Simulation summary

RhCu7 (space group P4/mmm) by GGA-PBEsol -> density of states within about 0.2 eV of the Fermi energy 0.453 states/eV per atom, arithmetic mean of the Voigt and Reuss shear moduli 56.55 GPa, Young's modulus E in the Hill approximation 153.7 GPa, c11 218.2 GPa, c12 163.3 GPa, c13 162.8 GPa
tetragonal CoSi2 (space group I4/mcm) by GGA-PBEsol -> density of states within about 0.2 eV of the Fermi energy 0.343 states/eV per atom
orthorhombic NiPtIrHf (space group Pmmm) by r2SCAN meta-GGA (remark: doubtful: the cells may be in different spin or electronic states, so their differences needn't come from the stated change) -> density of states within about 0.2 eV of the Fermi energy 0.421 states/eV per atom, mean magnitude of the group velocity on the Fermi surface 3.962 10⁵ m/s
tetragonal CoSrSi (space group P4/nmm) by HSE06 hybrid DFT -> density of states within about 0.2 eV of the Fermi energy 0.405 states/eV per atom, arithmetic mean of the Voigt and Reuss shear moduli 32.57 GPa, Young's modulus E in the Hill approximation 77.56 GPa, c11 151.6 GPa, c12 15.37 GPa, c13 17.38 GPa
cubic AuCa3N (space group Pm-3m), +2.4% uniaxial strain along [001], other dimensions held by r²SCAN+SOC -> density of states within about 0.2 eV of the Fermi energy 0.410 states/eV per atom, strain-induced change in total energy 4.435 meV per atom, stress along the uniaxial loading direction (positive for tension) 2.574 GPa
orthorhombic AlAgMg (space group Cmcm), on the lattice of MgCuAl by optB88-vdW -> density of states within about 0.2 eV of the Fermi energy 0.263 states/eV per atom
tetragonal Ir3RuSc4 (space group I4/mmm) by HLE17 -> density of states within about 0.2 eV of the Fermi energy 0.347 states/eV per atom
tetragonal Co2RuGeSi2 (space group P4mm) by DFT-LDA -> density of states within about 0.2 eV of the Fermi energy 0.610 states/eV per atom, maximum local spin moment 0.000 Bohr magnetons, spin polarization near EF -10.18 %